First-principles data

compound; space group; theory; electron mass (at 11° from a) [m_e]; electron mass (along b) [m_e]; electron mass (at 11° from the normal to the ab plane) [m_e]
Fe1 P4; No. 15; DFT (r2SCAN); 0.84; 1.2; 1.3